{"compound": "C49-titanium disilicide", "system": "T = 300 K", "experimental value": "TiSi2 (orthorhombic, Fddd): thermal conductivity 0.46 W/(cm K); TiSi2 (ε): thermal conductivity 46.4 W/(m K) (293 K)", "method": "r2SCAN", "remark": "metallic, and in good metals electrons carry most of the heat; the lattice part leaves out scattering by electrons, so may be too high", "electronic heat conductivity λe at room temperature by the Wiedemann–Franz–Lorenz law [W/mK]": 43, "κL,a [W/mK]": 44, "κL,b [W/mK]": 19, "phonon thermal conductivity parallel to c [W/mK]": 52}
{"compound": "Cu₂InGaTe₄", "space_group": "I4̄", "method": "r²SCAN+rVV10", "atomic volume [Å3/atom]": 28.3}